1. SmPdSb2 (P4/nmm): first-order quasi-harmonic phonons in HSE06 (with r2SCAN's k-mesh correction) HSE06 volume at room temperature including vibrational effects 24.32 Å3/atom, proportion of the positive thermal expansion contribution cancelled by negative-Grüneisen phonons at room temperature in HSE06 0.00 %
2. SrLa2Te3 (No. 12), spin-orbit: if heavy: the Boltzmann equation for a metal (on r2SCAN's electron-phonon coupling, with PBEsol's spin-orbit correction) resistivity due to electron-phonon scattering at room temperature 44.99 uOhm cm, ρph(300 K) along the best-conducting direction (r2SCAN, SOC-corrected where applicable) 42.07 uOhm cm, ratio of worst-direction to best-direction resistivity in r2SCAN, after any SOC correction 1.23, conduction-electron mean free path at room temperature calculated with r2SCAN plus any correction for spin-orbit interaction 5.5 nm, τ_Drude (300 K, r2SCAN, SOC-corrected where applicable) 9.6 fs, 300 K resistivity of 8-nm-wide square nanowires from r2SCAN, corrected for spin-orbit interaction where applicable 71.5 uOhm cm